According to PBEsol, MoW₃Se₄Te₄ (No. 25) (+1% uniaxial deformation along [001]) has a mh* (harmonic average over directions) of 1.171 m_0.
At the PBEsol level, GeTi₃O₈ (No. 160) (under biaxial strain of +2.4% in the (0001) plane) (remark: doubtful) shows a mh* (harmonic average over directions) of 1.542 m_0.
According to LDA, Ge₃Si₅ (No. 8) (+3% strain along the [100] axis, no transverse cell relaxation) (remark: doubtful: the gap is so narrow that the bands may be inverted) has a mh* (harmonic average over directions) of 0.162 m_0.
At the LAK level, GeSb2S4 (R3m) (+1% uniaxial strain along [0001], other dimensions held) shows a mh* (harmonic average over directions) of 0.729 m_0.
At the r²SCAN level, potassium lutetium sulfide (No. 166) shows a mh* (harmonic average over directions) of 0.532 m_0.
At the PBEsol level, AlGaInN₃ (No. 36) (under biaxial strain of +0.5% in the (010) plane) (remark: doubtful) shows a mh* (harmonic average over directions) of 0.505 m_0.
At the PBE level, GaInSc₂Se₆ (No. 146) (under biaxial strain of +2% in the (0001) plane) (remark: doubtful: the gap is so narrow that the bands may be inverted) shows a mh* (harmonic average over directions) of 0.606 m_0.
At the GFN1-xTB (tight binding) level, Mo₄SSe₇ (No. 8) (-1.6% uniaxial deformation along [010]) (remark: doubtful: it relaxed to a cell whose proportions differ from the given one's by over 8%) shows a mh* (harmonic average over directions) of 1.272 m_0, an E_strained − E_unstrained of 1.990 meV/atom and a longitudinal stress in uniaxial tension (+) or compression (−) of -2.028 GPa.
According to PBEsol+D3, cubic BiBa₂SbO₆ (under biaxial strain of -1.2% in the (001) plane) (remark: doubtful) has a mh* (harmonic average over directions) of 0.669 m_0.
According to LDA, ilmenite CdTiO3 (R-3) (remark: doubtful) has a mh* (harmonic average over directions) of 1.377 m_0.
According to SCAN, B₆N₅As (No. 8) has a mh* (harmonic average over directions) of 0.302 m_0.
At the PBEsol level, a free-standing 2D crystal of Hf₃S₄Se₂ (in-plane strain: -0.75%, biaxial) shows a mh* (harmonic average over directions) of 0.206 m_0.